First-principles data

| Formula | Space group | System | Method | Density of states within about 0.4 eV of the Fermi level [states/eV per atom] |
|---|---|---|---|---|
| TaNbWAl$_9$ | Fmm2, orthorhombic | cadmium substituting for aluminum (next to 8 Al, 2 Nb, 1 Ta and 1 W), 1 in every 27 substituted | DFT-r2SCAN | 0.245 |
| CaIrSn$_3$ | I4mm, tetragonal | - | r²SCAN+SOC | 0.402 |
| IrIn$_5$ | I4/mcm, tetragonal | neutral boron interstitial defect, 24 atoms/cell | TM | 0.285 |
| TiV$_2$Sb | P4$_2$/mmc, tetragonal | - | DFT (LDA) | 1.293 |
| HfPd$_2$In | P4/mmm, tetragonal | ε$_{biaxial}$ = +1.6%, strain plane (001) in the ordered-cell basis | WC | 0.532 |
| Ba$_3$Sc$_2$O$_7$ | I4/mmm, tetragonal | neutral interstitial barium, 24 atoms/cell | DFT-r2SCAN | 0.794 |
| YCu4Ga6 | P-6m2 | Si substituting for Ga (12-fold site), 8.33% Si | DFT-HSE06 | 0.261 |
| Ta2N | P-31m | - | DFT (LDA) | 0.384 |